DD-PBE0 on HSE06 geometries run on 4H-SiC (P63mc), N on C's site next to interstitial F, 4H polytype, charge +1, spin 1/2, on the quasi-cubic site of C, about Cs symmetry, nucleus: F with 2 Si at 1.63 to 2.00 Å, part of the defect, 1.95 Å from the atom with the most spin (remark: this charge is never the stable one) finished: isotropic ¹⁹F hyperfine coupling a = 489 MHz, axial ¹⁹F hyperfine coupling b (A∥ = a + 2b) = 166 MHz, net spin on the atom (in its Voronoi cell) = 0.083 electrons
HSE06 run on baddeleyite (zirconium oxide), complex of an interstitial hydrogen atom and an interstitial fluorine atom (H(i)–F(i)), charge -1, spin 1/2, about C1 symmetry, nucleus: F with 3 Zr at 2.11 to 2.48 Å and 2 O at 2.26 to 2.27 Å, part of the defect, 3.43 Å from the atom with the most spin (remark: this charge is never the stable one; in a test radical the isotropic part was over 25% off the all-electron value) finished: isotropic ¹⁹F hyperfine coupling a = 5.13 MHz, axial ¹⁹F hyperfine coupling b (A∥ = a + 2b) = 3.02 MHz
DD-PBE0 on HSE06 geometries run on baddeleyite-type hafnium dioxide, complex of an interstitial fluorine atom and fluorine on the oxygen site (F(i)–F(O)), charge +1, spin 1/2, on the O site with 3 Hf at a mean 2.08 Å, about C1 symmetry, nucleus: F with 3 Hf at 2.15 to 2.43 Å and 1 F at 2.29 Å, part of the defect, 3.69 Å from the atom with the most spin (remark: a lower, rearranged state exists) finished: isotropic ¹⁹F hyperfine coupling a = -1.08 MHz, axial ¹⁹F hyperfine coupling b (A∥ = a + 2b) = 1.66 MHz, net spin on the atom (in its Voronoi cell) = 0.001 electrons
PBEsol on HSE06 geometries run on alpha-quartz SiO2 (P3221), F on O's site next to F on O's site, charge +1, spin 1/2, about C1 symmetry, nucleus: F with 1 Si at 1.59 Å, part of the defect, 2.68 Å from the atom with the most spin (remark: this charge is never the stable one; in a test radical the isotropic part was over 25% off the all-electron value) finished: isotropic ¹⁹F hyperfine coupling a = 445 MHz, axial ¹⁹F hyperfine coupling b (A∥ = a + 2b) = 173 MHz
HSE06 run on θ-aluminium oxide (C2/m), fluorine on the oxygen site (F(O)), charge 0, spin 1/2, on the O site with 3 Al at a mean 1.79 Å, about Cs symmetry, nucleus: F with 3 Al at 1.81 to 1.98 Å, part of the defect, 1.97 Å from the atom with the most spin (remark: this charge is never the stable one; in a test radical the isotropic part was over 25% off the all-electron value) finished: isotropic ¹⁹F hyperfine coupling a = 1728 MHz, axial ¹⁹F hyperfine coupling b (A∥ = a + 2b) = 114 MHz
PBEsol on HSE06 geometries run on β-gallia (C2/m), complex of a gallium vacancy and fluorine on the oxygen site (V(Ga)–F(O)), charge -1, spin 1/2, on the Ga site with 4 O at a mean 1.84 Å and the O site with 3 Ga at a mean 1.91 Å, about Cs symmetry, nucleus: F with 2 Ga at 1.95 to 1.96 Å, part of the defect, 6.31 Å from the atom with the most spin (remark: in a test radical the isotropic part was over 25% off the all-electron value) finished: isotropic ¹⁹F hyperfine coupling a = 1.17 MHz, axial ¹⁹F hyperfine coupling b (A∥ = a + 2b) = -0.31 MHz
PBEsol on HSE06 geometries run on wurtzite gallium mononitride (P6_3mc), complex of an interstitial fluorine atom and an interstitial fluorine atom (F(i)–F(i)), charge -1, spin 1/2, about Cs symmetry, nucleus: F with 1 Ga at 1.92 Å, part of the defect, 2.28 Å from the atom with the most spin, mean of 2 alike (remark: in a test radical the isotropic part was over 25% off the all-electron value) finished: isotropic ¹⁹F hyperfine coupling a = 112 MHz, axial ¹⁹F hyperfine coupling b (A∥ = a + 2b) = 82.9 MHz
r²SCAN on HSE06 geometries run on monoclinic indium gallium zinc oxide (P2/m), interstitial fluorine atom (F(i)), Ga and Zn ordered in rows, charge 0, spin 1/2, about Cs symmetry, nucleus: F with 2 Zn at 1.93 Å and 1 Ga at 2.03 Å, part of the defect, 2.31 Å from the atom with the most spin (remark: in a test radical the isotropic part was over 25% off the all-electron value) finished: isotropic ¹⁹F hyperfine coupling a = 99.9 MHz, axial ¹⁹F hyperfine coupling b (A∥ = a + 2b) = 65.7 MHz